First-principles data

Formula  Symmetry  System  Method  Remark  Result
Ru5 cluster on Co(0001)  -  most favorable adsorption geometry found, cluster unreacted with the surface  r²SCAN+rVV10  this method missed its lab check  cluster binding energy per atom vs. separated adatoms on the surface (positive = bound) 0.42 eV; reaction energy for cluster(N) → cluster(N−1) + isolated adatom, all adsorbed 0.57 eV; excess energy per atom relative to the bulk metal 1.32 eV; binding energy per atom relative to free atoms (positive = bound) 5.35 eV; ΔE of fission into supported clusters of size 3 and 2 1.03 eV
low-density a-InGaZnO4 (ρ = 5.24 g/cm³)  -  H on metal at an O vacancy holding two H (charge 0)  LAK on r²SCAN geometries  such values missed their lab check, which had only other elements; a learned potential made the glass; some sites include a lasting rearrangement of the glass  ²H nuclear quadrupole coupling constant C_Q (mean absolute value, 16 sites) 0.068 MHz; min abs(C_Q) for ²H over 16 sites 0.034 MHz; max abs(C_Q) for ²H over 16 sites 0.088 MHz; variability (1 SD) in the magnitude of the ²H QCC (C_Q) across 16 sites 0.015 MHz
the reaction SiOC(CH3)(CHC(CH3)(O))* → acac* + Si* on Si-terminated IrSi(011) (axes b < a < c)  -  acac: acetylacetonate  RPBE//rev-vdW-DF2  -  ETS − EIS, with the adsorbed reactant as initial state 0.58 eV
B2 RhBe  -  DFT-r2SCAN optimised crystal structure  LAK + Boltzmann transport with a constant mean free path  the same calculation in r2SCAN missed its lab check  low-field ordinary Hall constant at 295 K (positive if hole-like) 1.42 ×10⁻¹⁰ m³/C
cyclo-CCHCHCHCH adsorbed on Ru(0001)  -  -  optB88-vdW//rev-vdW-DF2  the same calculation in rev-vdW-DF2 missed its lab check  formation energy relative to CH4(g) and H2(g) 4.64 eV
aqueous-phase conversion of [In(H2O)6]³⁺ to [In(HCO3)(OH)(H2O)4]⁺ by uptake of CO3²⁻ and loss of H2O  -  ligand, in any protonation state: carbonate  r²SCAN-D4/SMD//B3LYP-D4 with no outer waters  the same calculation in ωB97M-V/SMD missed its lab check; the method's mean absolute error on like measurements is 8.8 log units  log₁₀ K_bind (25 °C) 29.1
(001)-stacked superlattice of perovskite-structured SrTiO3 and BaTiO3  -  2 and 2 cation planes in turn, stress-free, space group Cm, pseudocubic axes a ≤ b  r²SCAN+rVV10  this method missed its lab check; the cell is polar, so this may be a frozen ferroelectric's response; omits the quantum motion that keeps real SrTiO3 non-polar  soft TO mode frequency for E ∥ a 125 1/cm; b-axis soft-mode frequency 125 1/cm; soft-mode frequency along the c axis 138 1/cm; relative contribution of the soft mode to the lattice dielectric constant along a 0.48; soft-mode share of the b-axis lattice permittivity 0.48; relative weight of the soft mode in the phonon part of the permittivity (E ∥ c) 0.24
bare Cu(111) versus methylated amorphous SiO2 (a model of SiOCH), with 2.8 Si-CH3 and 1.4 OH per nm²  -  initial uptake of (diisopropylamino)silane after the inhibitor aniline (100 Pa; a full layer wherever it stays), precursor at 10 Pa  transition-state theory on r²SCAN+rVV10 (no better than guessing on published processes)  this method missed its lab check on sticking probabilities; first steps on ideal surfaces, not a film's selectivity; one patch of a glass that a learned potential made; the slab may have a lower form; this approach missed its lab check on selectivity; uptake on Cu(111) is rough; uptake on SiOCH is rough  base-10 logarithm of the uptake rate on Cu(111) relative to SiOCH at 150 °C -39.3; base-10 logarithm of the uptake rate on Cu(111) relative to SiOCH at 250 °C -31.5; base-10 logarithm of the uptake rate on Cu(111) relative to SiOCH at 350 °C 4.6
InCp adsorbed on hydroxylated β-Ga2O3(010), with 5.8 terminal OH and 5.8 bridging OH per nm²  -  coverage 0.73 per nm², intact  ωB97M-V//r²SCAN+rVV10  not checked against measurements  adsorption energy, negative when adsorption is favourable -0.83 eV
Co(acac)2/SiH4/H2 thermal ALD process for CoSi on CoSi(100) with mixed Co/Si termination  -  doses: 10 Pa for 2 s then 100 Pa for 10 s then 100 Pa for 10 s, with 5 s purges, acac: acetylacetonate  a mean-field microkinetic model on RPBE//rev-vdW-DF2 (worse than guessing on published processes)  this model missed its lab check; growth from the precursor alone may be false; the model has no sink for the precursor's carbon, so any that stays limits growth; no growth of CoSi; that may be false, as this functional puts deposition too far uphill  net Co GPC at 100 °C 0.00 atoms/nm²; net Si GPC at 100 °C 0.00 atoms/nm²; net Co GPC at 200 °C 0.00 atoms/nm²; net Si GPC at 200 °C 0.00 atoms/nm²; net Co GPC at 300 °C 0.00 atoms/nm²; net Si GPC at 300 °C 0.00 atoms/nm²
trigonal SiO2  P3121, No. 152  α-quartz phase, (10-10) biaxial tension with equal in-plane strains, zero out-of-plane normal stress  GGA-PBEsol  -  mean in-plane true stress σ∥ (biaxial ε = 14%) 21.9 GPa; mean in-plane true stress σ∥ (biaxial ε = 16%) 25.2 GPa; mean in-plane true stress σ∥ (biaxial ε = 18%) 28.2 GPa; mean in-plane true stress σ∥ (biaxial ε = 20%) 30.8 GPa; mean in-plane true stress σ∥ (biaxial ε = 22%) 32.5 GPa
a-Si2N2O (1.7 NH2 nm⁻², 3.4 OH nm⁻², 3.4 NH nm⁻²)  -  etch step (*NH)2(*O)SiF + HF(g) → (*NH)(*O)SiF2 + *NH2 (HF breaking the Si-N back bond), 1.18 nm² cell, at the silicon atom that initially has bonds of 1.59 Å to fluorine, 1.64 Å to oxygen and 1.69 and 1.71 Å to nitrogen and loses the 1.71 Å bond  r²SCAN+rVV10  one patch of a glass that a learned potential made; one site of one small amorphous model; the surface is metastable, as it has a lower form  Hirshfeld atomic charge q(Si) of the reacting atom at the TS 0.55 e; Hirshfeld atomic charge q(F) of the reacting atom at the TS -0.32 e; Hirshfeld atomic charge q(H) of the reacting atom at the TS 0.09 e